DFT results

| Compound | Space group | Theory | Result | experimental value |
|---|---|---|---|---|
| tetragonal MgV2O6 | No. 139 | r²SCAN+U | ρ 1.49 g/cm³; formation energy ΔEcp relative to the most competing phases 50 meV/atom | - |
| rhombohedral Mn4Ni4PtZn | No. 166 | r2SCAN | ρ 9.24 g/cm³; formation energy ΔEcp relative to the most competing phases 36 meV/atom; cohesion energy 4.21 eV atom⁻¹; DOS at the Fermi level 0.44 per eV per atom | - |
| ilmenite CoTiO3 | - | r²SCAN+U | ρ 4.97 g/cm³; formation energy ΔEcp relative to the most competing phases -1 meV/atom | density = 5 g/cm³ |
| Mn3TiO6 | R3 | r²SCAN+U | ρ 4.84 g/cm³ | - |
| Chevrel-phase BaMo6S8 | - | r2SCAN | ρ 5.34 g/cm³; formation energy ΔEcp relative to the most competing phases -23 meV/atom; cohesion energy 5.03 eV atom⁻¹; DOS at the Fermi level 0.22 per eV per atom | - |
| tetragonal La2Rh4As3P | No. 115 | r2SCAN | ρ 8.61 g/cm³; formation energy ΔEcp relative to the most competing phases 43 meV/atom; cohesion energy 5.27 eV atom⁻¹; DOS at the Fermi level 0.55 per eV per atom | - |
| orthorhombic MoGe2 | - | r²SCAN+rVV10 | ρ 8.57 g/cm³; formation energy ΔEcp relative to the most competing phases -101 meV/atom; cohesion energy 4.89 eV atom⁻¹; DOS at the Fermi level 0.10 per eV per atom | MoGe2 (β, MoSi2 type, I4/mmm): density = 8.91 g/cm³ (calculated from X-ray cell) |
| orthorhombic Sc2Ni2Si | No. 43 | r2SCAN | ρ 5.08 g/cm³; formation energy ΔEcp relative to the most competing phases 34 meV/atom; cohesion energy 5.11 eV atom⁻¹; DOS at the Fermi level 0.51 per eV per atom | - |
| LuZnPSe | P63mc | r²SCAN+rVV10 | ρ 6.75 g/cm³; formation energy ΔEcp relative to the most competing phases 41 meV/atom; cohesion energy 4.41 eV atom⁻¹ | - |
| orthorhombic Tl2CdTe2 | No. 72 | r²SCAN+rVV10 | ρ 7.36 g/cm³; cohesion energy 2.57 eV atom⁻¹ | - |
| hexagonal EuMgAs2 | No. 194 | r2SCAN | ρ 5.63 g/cm³; formation energy ΔEcp relative to the most competing phases 168 meV/atom; cohesion energy 3.32 eV atom⁻¹; DOS at the Fermi level 0.12 per eV per atom | - |
| monoclinic Na2Cu2ZrS4 | No. 12 | r2SCAN | ρ 3.91 g/cm³; formation energy ΔEcp relative to the most competing phases 1 meV/atom; cohesion energy 4.27 eV atom⁻¹ | - |
| tetragonal WSi2 | - | PBE | ρ 9.72 g/cm³; formation energy ΔEcp relative to the most competing phases -250 meV/atom; cohesion energy 6.18 eV atom⁻¹; DOS at the Fermi level 0.076 per eV per atom | density = 9870 kg/m³ (C11b) |
| orthorhombic LaCuSnS3 | No. 63 | r2SCAN | ρ 5.14 g/cm³; cohesion energy 4.56 eV atom⁻¹ | - |
| Co3Fe3O8 | Cm | r2SCAN | ρ 5.53 g/cm³; formation energy ΔEcp relative to the most competing phases 32 meV/atom; cohesion energy 5.11 eV atom⁻¹ | - |
| AcTaO4 | I41/a | PBE | ρ 8.38 g/cm³; formation energy ΔEcp relative to the most competing phases -66 meV/atom; cohesion energy 7.28 eV atom⁻¹ | - |